Computed values

According to r²SCAN, YGeRuO6 [P312] has a volume of 11.9 Å³ per atom.